With ωB97X-D3(BJ), we obtain for gaseous SbFCl2⁻ (doublet, anion of: dichlorofluoroantimony) a R_Sb–F of 1.931 Å, a centre-to-ligand Sb–Cl distance of 2.572 Å, a ∠Cl–Sb–Cl of 174 ° and a θ_Cl-Sb-F of 87 °.
With PBE0-D3(BJ), we obtain for gaseous SbFCl2 a Sb-F bond length (central atom to ligand) of 1.898 Å, a Sb-Cl bond length (central atom to ligand) of 2.327 Å, an intrinsic atomic orbital charge on the central Sb of 1.30 e and a net Bader charge on the Sb center of 1.79 e.
With ωB97X-D3(BJ), we obtain for gaseous SbFBr2 (name: dibromofluoroantimony) a R_Sb–F of 1.902 Å, a centre-to-ligand Sb–Br distance of 2.462 Å, a ∠Br–Sb–Br of 98 ° and a θ_Br-Sb-F of 96 °.
With ωB97X-D3(BJ), we obtain for gaseous SbF2Br⁺ (doublet, cation of: bromodifluoroantimony) a centre-to-ligand Sb–F distance of 1.863 Å, a R_Sb–Br of 2.769 Å, a smallest Br–Sb–F bond angle of 83 °, a widest Br–Sb–F angle of 90 ° and a ∠F–Sb–F of 95 °.
Calculations on gaseous SbF⁻ (doublet, anion of: antimony monofluoride) with ωB97X-D3(BJ) yield a R_Sb–F of 2.011 Å.